Calculated properties

compound	symmetry	system	functional	remark	defect formation energy [eV]
Sc2S	P63mc	neutral N interstitial, 24-atom cell, Sc-rich	HSE06	doubtful: it includes the strain energy of another functional's geometry	-3.9
Hf6GaBi2	P-62m	neutral Hf vacancy (11-fold site), 27-atom cell, from the pure elements	rev-vdW-DF2	doubtful: it includes the strain energy of another functional's geometry	1.9
AlPt5Mg4	P4/mmm, #123	neutral antisite Pt on the Mg sublattice (site 1 of 2), 40-site supercell, all Δμ = 0 relative to the elemental phases	r2SCAN+D3(BJ)	-	1.7
PtCoSi	F-43m, #216	neutral vacant Co site, 24-site supercell, all Δμ = 0 relative to the elemental phases	LAK	doubtful: it includes the strain energy of another functional's geometry	0.5
ordered Mg0.25Cd0.75S0.75Te0.25	Cm, #8	neutral vacant Cd site (site 4 of 6), 32-site supercell, all Δμ = 0 relative to the elemental phases	GGA-PBEsol	-	2.3
PbRb2Te2	Ibam, #72	neutral vacant Rb site, 30-site supercell, all Δμ = 0 relative to the elemental phases	r2SCAN+rVV10	doubtful: it includes the strain energy of another functional's geometry	2.6
CuPt5	Cmmm, #65	neutral vacant Pt site (site 1 of 3), 36-atom supercell, Pt-rich conditions	r²SCAN	-	1.3
CuBaN	P42/mmc, #131	neutral vacant Cu site, 24-site supercell, all Δμ = 0 relative to the elemental phases	r2SCAN+D3(BJ)-ATM+SOC	-	1.1